We ran PET-OMat-S (machine-learned potential) on zinc-blende SiGe (F-43m) and found that its Voigt–Reuss–Hill shear modulus is 53.19 GPa, its E_Hill is 128.2 GPa, its second-order elastic constant C11 is 125.0 GPa, its second-order elastic constant C12 is 46.10 GPa, its second-order elastic constant C44 is 64.97 GPa and its Poisson's ratio (Voigt–Reuss–Hill average) is 0.205. Experimentally, TaP (I41md) has a density of 11.143 g/cm³ (X-ray). When TaP (P6_3/mmc, No. 194) is calculated with DFT (PBEsol), the lattice parameter along the a axis is 3.259 Å, the lattice constant c is 6.697 Å, the mass density is 11.42 g/cm^3, the mean nearest-neighbour distance is 2.519 Å and the P–neighbour distance averaged over the 6 closest atoms is 2.519 Å. When a (0 1 0) slab of GaIn2P2As (Imm2, No. 44) (8.2-Å-thick slab) is calculated with revPBE (remark: doubtful: it includes the strain energy of another functional's geometry), the γ_surf is 0.48 J/m^2. We ran r²SCAN+rVV10 on ZrTaTe3S (Pm, No. 6) and found that its calculated band-gap energy is 0.00 eV. We ran DFT (PBE) on the (11-20) surface of wurtzite InSb (P63mc) (4.7 Å film) and found that its mean nearest-neighbour distance is 2.820 Å, its separation of the film's two opposite outermost atomic planes is 2.947 Å and its shortest interatomic distance is 2.820 Å. When LaSbO4 (Pbcn, No. 60) is calculated with DFT (PBEsol), the lattice parameter along the a axis is 5.406 Å, the b-axis lattice constant is 12.95 Å, the lattice constant c is 5.137 Å, the mass density is 5.998 g/cm^3, the mean nearest-neighbour distance is 2.047 Å and the shortest interatomic distance is 1.950 Å. We ran DFT-LDA on TiMoN2 (P-3m1) and found that its lattice parameter along the a axis is 2.817 Å and its lattice constant c is 5.500 Å. When AlScY2O6 (R3, No. 146) is calculated with MACE-MPA-0 (machine-learned potential), the second-order elastic constant C44 is 79.75 GPa, the Poisson's ratio (Voigt–Reuss–Hill average) is 0.262, the longitudinal wave speed c_L in a polycrystal is 7.089 km s⁻¹, the transverse wave speed c_T in a polycrystalline solid is 4.027 km s⁻¹ and the θ_D^el is 583.1 K. We ran DFT-LDA on a (0 0 1) slab of ordered NiGe0.5Si0.5 (P2_1, No. 4) (9.2-Å-thick slab) and found that its workfunction is 4.61 eV. We ran rVV10 on ordered Sn0.5Ge0.5O2 (Cmmm, No. 65) and found that its Voigt–Reuss–Hill shear modulus is 93.68 GPa and its E_Hill is 240.9 GPa. We ran vdW-DF on Zn on the Ga site (next to 3 As and 1 P) in Ga3PAs2 (P3m1, No. 156) (site fraction 1/12) and found that its calculated maximum bandgap in the neighbourhood of the Fermi energy is 0.577 eV and its calculated energy gap between occupied and unoccupied states is 0.000 eV. When a neutral vacant Ge site (next to 4 Si) in SnSi5C4Ge2 (P1, No. 1) (24-atom simulation cell, with respect to the elemental phases) is calculated with optB88-vdW (remark: doubtful: it includes the strain energy of another functional's geometry), the formation energy E_f is -0.01 eV. We ran DFT (PBEsol) on a (1 1 0) slab of NbTiGe2Si2 (F222, No. 22) (8.5-Å-thick slab) and found that its γ_surf is 2.31 J/m^2. When N on the O site (site 6 of 8) in MoTiW2O8 (Cm, No. 8) (12.5% N doping) is calculated with r2SCAN meta-GGA, the D(E) averaged from about 0.4 eV below to about 0.4 eV above E_F is 0.163 states/eV per atom. When the (11-20) surface of Si2CGe (P3m1) (3.4 Å film) is calculated with DFT (PBE), the workfunction is 4.39 eV. We ran rVV10 on a (1 0 0) slab of NiRu5 (Pmn2_1, No. 31) (8.1-Å-thick slab) (remark: doubtful: it includes the strain energy of another functional's geometry) and found that its γ_surf is 3.26 J/m^2. When ScSbSTe2 (R3m, No. 160) is calculated with PBE+D3(BJ), the lattice parameter along the a axis is 3.998 Å, the lattice constant c is 28.71 Å, the mass density is 5.692 g/cm^3, the mean nearest-neighbour distance is 2.810 Å and the average layer-to-layer distance is 9.569 Å. When Zn on the Tl site in TlSbO2 (P4mm, No. 99) ((001) biaxial strain ε_∥ = -2.25% (ordered-cell indexing), 25% Zn) is calculated with optB88-vdW (remark: doubtful: the moment doesn't fit the electron count, so bands are partly filled on this k-mesh), the calculated maximum bandgap in the neighbourhood of the Fermi energy is 0.784 eV and the calculated energy gap between occupied and unoccupied states is 0.000 eV. We ran DFT (PBEsol) on Pb2Au4P3Sb (Cm, No. 8) and found that its lattice parameter along the a axis is 11.61 Å, its b-axis lattice constant is 3.373 Å, its lattice constant c is 11.64 Å, its mass density is 10.33 g/cm^3, its mean nearest-neighbour distance is 2.431 Å and its conventional unit-cell parameter β is 92.32 deg. When Ge3Sn2SiN8 (Pm, No. 6) is calculated with DFT (PBEsol), the lattice parameter along the a axis is 8.171 Å, the b-axis lattice constant is 3.154 Å and the lattice constant c is 8.252 Å. We ran DFT (PBE) on neutral interstitial N in MnP-type PtSi (periodic cell with 32 atoms) and found that its D(E) averaged from about 0.4 eV below to about 0.4 eV above E_F is 0.219 states/eV per atom. When a (0 1 0) slab of Sn2Pb3Se2Te3 (Imm2, No. 44) (9.4-Å-thick slab) is calculated with DFT-LDA, the electron affinity is 3.96 eV. We ran DFT (PBE) on a (0 0 1) slab of AlGaS3 (C2/m, No. 12) (20.6-Å-thick slab) and found that its γ_surf is 0.56 J/m^2. We ran LAK on Pb3Sn (P3m1, No. 156) and found that its D(E) averaged from about 0.4 eV below to about 0.4 eV above E_F is 0.311 states/eV per atom. When a neutral vacant C site (next to 3 Ta and 3 Zr) in Ta2ZrC3 (P-3m1, No. 164) (24-atom simulation cell, with respect to the elemental phases) is calculated with r2SCAN meta-GGA, the formation energy E_f is 1.37 eV. We ran PBE0@PBE on a (1 0 0) slab of ordered In0.4Al0.6As (Imm2, No. 44) (8.3-Å-thick slab) and found that its ionization energy is 5.95 eV. We ran RPBE on ordered Cd0.25Hg0.75Te (P-43m, No. 215) and found that its excess enthalpy over a mechanical mixture of F-43m CdTe and F-43m HgTe is 3.276 meV per atom. When a sheet of In2AlGa3Se4S2 is calculated with HSE06@PBE, the calculated band-gap energy is 2.60 eV. We ran DFT (PBE) on a neutral vacant Hf site (site 3 of 4) in a sheet of Ta2Hf6TeSSe14 (periodic cell with 24 atoms) and found that its thickness t measured between outermost atomic centres is 3.386 Å, its mean radial shift ⟨Δr⟩ of the defect's first neighbours (negative if inward) is -0.043 Å and its maximum displacement of a host atom from its unrelaxed position is 0.366 Å. In the lab, In0.5Ga0.5As (alloy, F-43m) shows a band gap of 0.72 eV (polycrystal, 300 K, direct, n = 5e16 to 2.5e18 cm-3, photoconductivity). When neutral antisite In on the Ga sublattice in CuAu-type In0.5Ga0.5As (periodic cell with 32 atoms) is calculated with r2SCAN meta-GGA, the calculated maximum bandgap in the neighbourhood of the Fermi energy is 0.348 eV and the calculated energy gap between occupied and unoccupied states is 0.348 eV. We ran revPBE on a (11-20) slab of AlInPSb (R3m, No. 160) (6.4-Å-thick slab) and found that its calculated direct gap E_g,dir is 0.227 eV. We ran DFT (PBE) on a neutral Al interstitial in InAlNSb (R3m) (28-atom cell) and found that its maximum displacement of a host atom from its unrelaxed position is 1.657 Å.